Simulation summary

Within SevenNet-l3i5 (machine-learned potential), TiNbRu4Al2 (R-3m) is found to have a lowest optical phonon frequency at Γ (imaginary shown as negative) of 82.75 1/cm.
Within r²SCAN+D3(BJ), NiGa2S4 (P-3m1) (remark: not the ground state) is found to have a mean atomic volume of 19.3 Å³ per atom.
Within PBE, the point defect V(B)^0 in AlBSb2 (R3m) (28-atom cell) (remark: doubtful) is found to have a density of states within about 0.4 eV of the Fermi energy of 0.178 states/eV per atom.
Within PBE, Ge substituting for As (site 3 of 4) in GaAl5As6 (Pmm2) (1 in 24) is found to have a calculated widest band gap in the vicinity of the Fermi level of 1.183 eV and a calculated E_LUMO − E_HOMO of 0.000 eV.